Crystal; Space group; Method; Result; lab value
FeCo6Pt12; R-3; r2SCAN; energy of formation -0.14 eV per atom; -
Ca2Pd2P; Immm; r2SCAN; "electrons per atom (filled shells, Pd 4d) 9.5; band centre from the Fermi level (filled shells, Pd 4d) -3.31 eV; electrons per atom (filled shells, P 3p) 4.3; band centre from the Fermi level (filled shells, P 3p) -3.45 eV"; -
Cs2AgBiF6; Fm-3m; r2SCAN shifted to the HSE06 gap; "onset of direct absorption at 10 per μm 5.17 eV; direct absorption at 589 nm 0.00 per μm; efficiency of an ideal solar cell 0.5 μm thick by direct absorption 0.0 %"; -
LaY2Pt2AgIn3; Amm2; r2SCAN; bulk modulus 92 GPa; -
ZnGaAlS4; I-4; r2SCAN; "electron mass (in the ab plane) 0.29 m_e; electron mass (along c) 0.34 m_e"; -
CsPaB2O6; Pmn21; r2SCAN; "electron density of states mass 23 m_e; effective density of conduction states at 300 K 2.7e+21 per cm³; distance to the next conduction band 0.00 eV; hole mass 1.7 m_e; hole density of states mass 3.4 m_e; effective density of valence states at 300 K 1.6e+20 per cm³"; -
Tl2Ba3UO9; P-3m1; r2SCAN; "energy above hull 26 meV/atom; cohesive energy 5.20 eV/atom; density 8.08 g/cm³; formation energy with spin-orbit coupling -2.452 eV/atom"; -
BaAg2SiSe4; I222; HSE06; "calculated least direct gap 1.44 eV; calculated band gap with spin-orbit coupling 1.22 eV"; BaAg2SiSe4 (tetragonal, I-42m): band gap = 1.83 eV
ZrSi2-type TiGe2; -; r2SCAN; "plasma frequency 2.96 eV; rms Fermi velocity 4.49 ×10⁵ m/s; resistivity times mean free path 26.7 ×10⁻¹⁶ Ω m²; lowest plasma frequency 1.91 eV; highest plasma frequency 3.43 eV; resistivity times mean free path along best axis 20.4 ×10⁻¹⁶ Ω m²"; -
Cs2Cd2Po2S; C2/m; r2SCAN+rVV10; "electron mass (along b) 0.16 m_e; electron mass (at 6° from the normal to the bc plane) 0.18 m_e; electron mass (at 6° from c) 0.25 m_e"; -
YZnSi; P63/mmc; r2SCAN; "nearest neighbours (Zn–Si) 2.36 Å; nearest neighbours (Y–Zn) 3.11 Å"; -
La2Ni2Pd; P4/mbm; r2SCAN; "quadrupole coupling size (Ni) 24.9 MHz; highest NQR line (Ni) 12.5 MHz; field gradient Vzz (Pd) 7.71 ×10²¹ V/m²; field gradient's asymmetry (Pd) 0.00; quadrupole coupling size (Pd) 123 MHz; highest NQR line (Pd) 36.9 MHz"; -